First-principles data

Within vdW-DF-cx, the (001) surface of VSnS4 (P21/c) (9.3 Å film) is found to have a net magnetic moment of 0.1 μB/atom.
A (11-20) slab of hexagonal Ru5Ni3 (#187) (thickness t = 4.0 Å) was studied in HSE06 (remark: doubtful: it includes the strain energy of another functional's geometry), where its surface energy equals 2.9 J/m2.
Within r²SCAN, a S_O center in tetragonal CuO (#131) (1/16 substitution) is found to have a lattice constant a of 2.928 Å, a lattice constant c of 5.180 Å, a mean distance from the doped site to its 4 nearest neighbours of 2.154 Å and a change in volume per atom of 3.456 %.
Within HSE06, an Ag_Cu center in delafossite CuAlO2 (#166) (1/16 substitution) is found to have a lattice constant a of 2.857 Å, a lattice constant c of 17.02 Å, a mean distance from the doped site to its 2 nearest neighbours of 2.020 Å and a change in volume per atom of 0.660 %.
Within MACE-MPA-0 (machine-learned potential), a neutral Sn vacancy (site 1 of 6) in Sn6Ge9Si (Cm) (32-atom cell, from the pure elements) (remark: doubtful: a label or description may not fit the structure that was computed) is found to have a formation energy of 0.8 eV.
monoclinic AgAuTa2S6 (#12) was studied in PBEsol, where its formation energy equals -0.7 eV/atom.
Within HSE06, the (110) surface of RbIO3 (Pmn21) (10.9 Å film) is found to have an electron affinity of 1.9 eV.
A (11-20) slab of rhombohedral TiNb3CN3 (#160) (thickness t = 4.6 Å) was studied in PBEsol, where its surface energy equals 2.9 J/m2.
Within r²SCAN+rVV10, a Pt_Pb center in rock salt PbSe (3.7% Pt-doped) is found to have a net spin moment of the cell of 2 μB and a largest spin moment on one atom of 0.844 μB.
Within r²SCAN, tetragonal In4GaAs5 (#87) is found to have a density of 6.757 g/cm³, a mean distance to the nearest neighbour of 2.745 Å, a lattice constant a of 8.896 Å, a lattice constant c of 5.612 Å and a mean distance from As to its 6 nearest neighbours of 2.812 Å.
Within optB86b-vdW, a N_P center (next to 3 Nb and 3 Ta) in trigonal TaNbMoP3 (#156) (1/12 substitution) (remark: doubtful: it includes the strain energy of another functional's geometry) is found to have a substitution energy of 1.0 eV.
Within r²SCAN, Y2AuIn8 (P4/mmm) is found to have a lattice constant a of 4.726 Å and a lattice constant c of 12.05 Å.